r²SCAN+D3(BJ) gives C_{Ge} (q = 0) (3-fold site) in SnSi4C3Ge2 (Cm) (30-atom supercell, elemental reference states) (remark: doubtful: it includes the strain energy of another functional's geometry) a formation energy E_f of -1.55 eV.